* wurtzite gallium nitride [P6$_3$mc], Ti$_{i}$ defect, charge +2, spin 1, about C3v symmetry, nucleus: Ga with 4 N at 1.93 to 2.00 Å, 3.94 Å from the atom with the most spin, mean of 3 alike: HSE06 hybrid DFT (remark: the isotropic part lacks core polarization) ⁶⁹Ga isotropic hyperfine coupling -2.18 MHz, ⁶⁹Ga anisotropic hyperfine parameter b (A∥ = a + 2b) -0.26 MHz
* beta-gallium oxide, V$_{Ga}$–N$_{O}$ pair, charge -1, spin 1/2, on the Ga site with 4 O at a mean 1.84 Å and the O site with 3 Ga at a mean 1.87 Å, about C1 symmetry, nucleus: Ga with 6 O at 1.89 to 2.14 Å, 4.28 Å from the atom with the most spin: r2SCAN on HSE06 geometries (remark: this charge is never the stable one; the isotropic part lacks core polarization; in a test radical the isotropic part was over 25% off the all-electron value) ⁶⁹Ga isotropic hyperfine coupling 10.3 MHz, ⁶⁹Ga anisotropic hyperfine parameter b (A∥ = a + 2b) 1.29 MHz
* IGZO (InGaZnO$_4$) [P2/m], Zn$_{Ga}$–Ga$_{Zn}$ pair, Ga and Zn ordered in rows, charge +1, spin 1/2, about C1 symmetry, nucleus: Ga with 5 O at 1.88 to 2.01 Å, 1.95 Å from the atom with the most spin: r2SCAN on HSE06 geometries (remark: the isotropic part lacks core polarization; in a test radical the isotropic part was over 25% off the all-electron value) ⁶⁹Ga isotropic hyperfine coupling -60.5 MHz, ⁶⁹Ga anisotropic hyperfine parameter b (A∥ = a + 2b) -0.97 MHz
* zinc-blende GaAs [F-43m], vacancy of As next to a vacancy of Ga, charge +1, spin 1/2, about Cs symmetry, nucleus: Ga with 4 As at 2.41 to 2.51 Å, 4.6 Å from the atom with the most spin, mean of 2 alike: PBEsol on HSE06 geometries (remark: sensitive to the k-mesh; rough, as it's sensitive to the k-mesh; the isotropic part lacks core polarization) ⁶⁹Ga isotropic hyperfine coupling -10.7 MHz, ⁶⁹Ga anisotropic hyperfine parameter b (A∥ = a + 2b) -0.36 MHz